Simulation summary

r2SCAN+rVV10 run on Cs2S2O6 in P6_3mc, (11-20) facet finished: surface formation energy = 0.28 J m⁻²